Simulation summary

In2TeSe2 (space group I41md) by r2SCAN+rVV10 → formation energy -0.58 eV per atom